First-principles data

With r²SCAN+U+rVV10, we obtain for CsMnCl$_3$ (R$\bar{3}$m) a highest magnetic moment on any atom of 4.47 μB, a net magnetization of 0.00 T and a min(E$_{non}$-FM) − E$_{FM}$ of -29 meV per magnetic atom.
Calculations on Sr3Au4Ga4 (Immm) with DFT (r2SCAN) yield a volume per atom of 24 Å^3/atom.
Experimentally, BiAlO3 (R3c) has a density of 8.201 g/cm³ (perovskite, from unit-cell volume). Calculations on rhombohedral perovskite BiAlO$_3$ with DFT (r2SCAN) yield a mass per unit volume of 8.47 g/cc, a ΔE vs. competing phases of 53 meV atom⁻¹ and an energy of cohesion of 5.14 eV atom⁻¹.
Calculations on Pt in dilute solid solution in TiTa$_3$C$_4$ (Pm$\bar{3}$m) with DFT (r2SCAN) yield a solution energy of Pt on the C site of 3.23 eV, a ΔH$_{sol}$(Pt on C site) at saturation of 4.02 eV and a volume change per Pt atom substituting for C of 14.9 Å^3.